At the PET-OMat-S (machine-learned potential) level, Ni3Pd3CoMn in P4mm (under uniaxial strain of +2% in the [001] direction, other dimensions fixed) shows an E(ε) − E(0) of 3.191 meV atom⁻¹ and an applied uniaxial stress (σ > 0 for tension) of 3.936 GPa.
According to DFT-PBE, ordered Mo0.5W0.5O3 in P4mm (under uniaxial strain of +3% in the [100] direction, other dimensions fixed) has an E(ε) − E(0) of 11.93 meV atom⁻¹ and an applied uniaxial stress (σ > 0 for tension) of 8.767 GPa.
At the PET-OMAD-S (machine-learned potential) level, ordered Hf0.4Zr0.6C in R-3m (-0.5% uniaxial strain parallel to [1-100]) shows an E(ε) − E(0) of 0.332 meV atom⁻¹ and an applied uniaxial stress (σ > 0 for tension) of -1.659 GPa.
At the Buckingham (force field) level, rutile (TiO2) (-0.75% equibiaxial strain in (001)) shows an E(ε) − E(0) of 1.642 meV atom⁻¹ and an avg. in-plane stress (+ = tension) of -3.500 GPa.
According to DFT-PBEsol, ordered PtGe0.5Si0.5 in Pmma (+2% equibiaxial strain in (001)) (remark: doubtful) has an E(ε) − E(0) of 8.821 meV atom⁻¹.
According to PET-MAD-S 1.6 (machine-learned potential), calcite-type GaBO3 in R-3c (+1.2% equibiaxial strain in (0001)) has an E(ε) − E(0) of 3.876 meV atom⁻¹ and an avg. in-plane stress (+ = tension) of 5.923 GPa.
At the vdW-DF-C09 level, fluorite CdF2 in Fm-3m (-1.5% uniaxial strain parallel to [110]) shows an E(ε) − E(0) of 0.472 meV atom⁻¹ and an applied uniaxial stress (σ > 0 for tension) of -0.916 GPa.
According to PET-OMat-S (machine-learned potential), a sheet of NiSb2Te4 (in-plane εxx = εyy = +2%) has an E(ε) − E(0) of 5.289 meV atom⁻¹ and an average in-plane stress (tensile positive) of 1.920 N/m.
According to DFT-PBEsol, BaCaSb4O12 in P-31m (+1.6% biaxial strain in the (0001) plane, other dimensions held) has an E(ε) − E(0) of 6.999 meV atom⁻¹ and an avg. in-plane stress (+ = tension) of 4.972 GPa.
According to SevenNet-l3i5 (machine-learned potential), YTaAg2Cu8 in R3m (-1% biaxial strain in the (0001) plane) has an E(ε) − E(0) of 1.740 meV atom⁻¹ and an avg. in-plane stress (+ = tension) of -1.971 GPa.
According to PET-OMat-S (machine-learned potential), GdLaPd4 in F-43m (-1% biaxial strain in the (001) plane) has an E(ε) − E(0) of 1.439 meV atom⁻¹ and an avg. in-plane stress (+ = tension) of -1.195 GPa.
At the DFT-PBE level, HfZrO4 in P-4m2 (+1.5% biaxial strain in the (001) plane, other dimensions held) shows an E(ε) − E(0) of 8.952 meV atom⁻¹ and an avg. in-plane stress (+ = tension) of 8.203 GPa.
At the PET-OMat-S+D3(BJ) (machine-learned potential) level, MoSeTe in R3m (+2.4% equibiaxial strain in (0001), other strain components zero) shows an E(ε) − E(0) of 15.36 meV atom⁻¹ and an avg. in-plane stress (+ = tension) of 4.506 GPa.
According to MACE-MPA-0 (machine-learned potential), Ge2Sb2S5 in Cm (-2% biaxial strain in the (001) plane) has an E(ε) − E(0) of 3.921 meV atom⁻¹ and an avg. in-plane stress (+ = tension) of -1.234 GPa.
According to MACE-MPA-0 (machine-learned potential), ordered CdSe0.25Te0.75 in P3m1 (+2% equibiaxial strain in (0001), other strain components zero) has an E(ε) − E(0) of 6.785 meV atom⁻¹ and an avg. in-plane stress (+ = tension) of 1.487 GPa.
According to DFT-r2SCAN, HfSnSi2O8 in P2 (+2% biaxial strain in the (010) plane, other dimensions held) has an E(ε) − E(0) of 10.78 meV atom⁻¹ and an avg. in-plane stress (+ = tension) of 8.189 GPa.
At the PET-MAD-S 1.6 (machine-learned potential) level, Zn2MgO3 in Cmc2_1 (-1.5% equibiaxial strain in (001)) shows an E(ε) − E(0) of 3.604 meV atom⁻¹ and an avg. in-plane stress (+ = tension) of -3.354 GPa.
According to DFT-r2SCAN, Hf2Ni3Si4 in Cmce (+3% biaxial strain in the (001) plane) (remark: doubtful) has an E(ε) − E(0) of 24.39 meV atom⁻¹.
At the DFT (LDA) level, Cs2Sn2Br3I3 in Pmmm (+0.75% biaxial strain in the (001) plane) (remark: doubtful) shows an E(ε) − E(0) of 0.864 meV atom⁻¹.
According to PET-OMat-S (machine-learned potential), ordered In0.2Ga0.8As in R3m (-1.6% uniaxial strain parallel to [1-100]) has an E(ε) − E(0) of 1.680 meV atom⁻¹ and an applied uniaxial stress (σ > 0 for tension) of -1.359 GPa.
According to DFT-PBEsol, high quartz (SiO2) (+1.2% shear, axes [0001] and [11-20]) has an E(ε) − E(0) of 0.011 meV atom⁻¹ and a tangential stress of 0.104 GPa.
According to CHGNet 0.3.0 (machine-learned potential), paraelectric TaLiO3 (+1% uniaxial strain parallel to [0001]) has an E(ε) − E(0) of 0.533 meV atom⁻¹ and an applied uniaxial stress (σ > 0 for tension) of 1.587 GPa.
At the MACE-MPA-0 (machine-learned potential) level, cubic MoZnSr2O6 (+2.25% equibiaxial strain in (110), other strain components zero) shows an E(ε) − E(0) of 11.84 meV atom⁻¹ and an avg. in-plane stress (+ = tension) of 6.105 GPa.
According to PET-OMat-S (machine-learned potential), ordered Hf0.75Zr0.25N in C2/m (-2% uniaxial strain parallel to [001]) has an E(ε) − E(0) of 4.606 meV atom⁻¹ and an applied uniaxial stress (σ > 0 for tension) of -6.276 GPa.
According to PET-OMAD-S (machine-learned potential), a sheet of SnSe2 (in-plane εxx = εyy = +3%) has an E(ε) − E(0) of 16.43 meV atom⁻¹ and an average in-plane stress (tensile positive) of 1.961 N/m.
According to DFT-PBEsol, ordered MgS0.75Te0.25 in Pm (+0.75% uniaxial strain parallel to [010]) has an E(ε) − E(0) of 0.189 meV atom⁻¹ and an applied uniaxial stress (σ > 0 for tension) of 0.324 GPa.
At the DFT (LDA) level, Hg2Cd2S3Se in P3m1 (+2% equibiaxial strain in (10-10)) shows an E(ε) − E(0) of 4.371 meV atom⁻¹ and an avg. in-plane stress (+ = tension) of 1.382 GPa.
At the SevenNet-l3i5 (machine-learned potential) level, AlGaIn2O6 in P-6m2 (under uniaxial strain of +2.4% in the [0001] direction, other dimensions fixed) shows an E(ε) − E(0) of 5.418 meV atom⁻¹ and an applied uniaxial stress (σ > 0 for tension) of 6.111 GPa.
At the DFT-PBEsol level, Sn3Ag7Au2 in Amm2 (+1.2% shear, axes [010] and [100]) shows an E(ε) − E(0) of 0.032 meV atom⁻¹ and a tangential stress of -0.009 GPa.
At the MACE-MPA-0 (machine-learned potential) level, Co4Cu3Al7 in P3m1 (+0.8% uniaxial strain along [11-20]) shows an E(ε) − E(0) of 0.299 meV atom⁻¹ and an applied uniaxial stress (σ > 0 for tension) of 0.898 GPa.
According to PET-OMAD-S+D3(BJ) (machine-learned potential), Re3S4Cl in P-1 (-3% equibiaxial strain in (001)) has an E(ε) − E(0) of 18.09 meV atom⁻¹ and an avg. in-plane stress (+ = tension) of -5.697 GPa.
At the DFT-PBEsol level, InKCs2I6 in Fm-3m (+2.4% equibiaxial strain in (001)) shows an E(ε) − E(0) of 4.408 meV atom⁻¹ and an avg. in-plane stress (+ = tension) of 0.622 GPa.